Simulation summary

According to HSE06, ordered K1.5Na0.5MgSiO4 in Pc, #7 has a computed band-gap energy of 5.8 eV. According to r2SCAN, B4MgSc in Pmmm, #47 has a computed band-gap energy of 0.0 eV. At the HSE06 level, CuLiSn2Te3 in R3m, #160 shows a computed band-gap energy of 0.7 eV. According to r2SCAN, CuHfIr2Mg2 in P4/mmm, #123 has a computed band-gap energy of 0.0 eV.